DFT results

DFT-HSE06 run on rubidium bismuth plutonium oxide (Rb2BiPuO6) in Fm-3m finished: computed E_gap = 2.1 eV
DFT-HSE06 run on lithium strontium ruthenium fluoride (LiSrRuF6) in P312 finished: computed E_gap = 2.8 eV
r²SCAN+rVV10 run on C18H10CrO5 in P-1 finished: computed E_gap = 2.1 eV
DFT-r2SCAN run on ordered Rb1.5K0.5TlF3 in C2/m finished: computed E_gap = 4.2 eV
DFT-HSE06 run on sodium protactinium uranium selenide (Na2Pa2USe6) in C2/m finished: computed E_gap = 0.0 eV
DFT-HSE06 run on RbTl2PaCl8 in P2/m finished: computed E_gap = 2.4 eV
DFT-HSE06 run on cerium thorium nitride (Ce2ThN3) in P-3m1 finished: computed E_gap = 0.0 eV
DFT-r2SCAN run on barium bismuth gallium oxide (Ba2BiGa11O20) in Cm finished: computed E_gap = 3.9 eV
DFT-HSE06 run on bismuth ruthenium oxide (BiRuO4) in Pc finished: computed E_gap = 1.3 eV
DFT-HSE06 run on calcium platinum fluoride (CaPtF5) in C2/c finished: computed E_gap = 3.0 eV
DFT-HSE06 run on NbMgO3F in C2/m finished: computed E_gap = 6.0 eV
DFT-HSE06 run on thallium thorium selenide (Tl2ThSe3) in C2/m finished: computed E_gap = 2.4 eV
DFT-HSE06 run on C12H14CdN4O7S in Cc finished: computed E_gap = 3.5 eV
DFT-HSE06 run on ordered Sr2NBr0.5Cl0.5 in P2/m finished: computed E_gap = 2.9 eV
DFT-HSE06 run on calcium lanthanum gallium oxide (CaLaGa3O7) in P2_1 finished: computed E_gap = 5.0 eV
DFT-HSE06 run on C12H17NO4 in C2/c finished: computed E_gap = 4.9 eV
DFT-r2SCAN run on Mn4As6S3 in R3m finished: computed E_gap = 0.0 eV
DFT-HSE06 run on cesium sodium uranium oxide (CsNaU2O7) in P4/mmm finished: computed E_gap = 3.6 eV
DFT-HSE06 run on plutonium titanium fluoride (Pu2TiF8) in C2/m finished: computed E_gap = 0.5 eV
DFT-HSE06 run on C6H6NBr in P21/m finished: computed E_gap = 4.8 eV
DFT-HSE06 run on perovskite VKF3 in Pm-3m finished: computed E_gap = 3.7 eV
DFT-HSE06 run on Gd2SiAt2 in P-3m1 finished: computed E_gap = 0.4 eV
DFT-HSE06 run on rubidium iron scandium sulfide (RbFeScS3) in Cmcm finished: computed E_gap = 1.8 eV
DFT-HSE06 run on intermetallic MgPd5Au2 in I4/mmm finished: computed E_gap = 0.0 eV